Li<sub>5</sub>NaCl<sub>3</sub>Br<sub>3</sub> (space group P1, no. 1)
functional: HSE06
mean separation ⟨d⟩ between sodium and its 4 closest neighbors: 2.725 Å

ZnNaRbO<sub>2</sub> (space group C2/m, no. 12)
functional: r2SCAN
mean separation ⟨d⟩ between sodium and its 4 closest neighbors: 2.245 Å